Computed values

LAK predicts that PdSn₂ (Fm-3m, #225) (remark: doubtful) has a density of states within about 0.4 eV of the Fermi energy of 0.375 states/eV per atom.
DFT (PBEsol) gives the (100) surface of SnHg3S4 (I-42m) (12.0 Å film) an E_vac − E_CBM of 4.32 eV.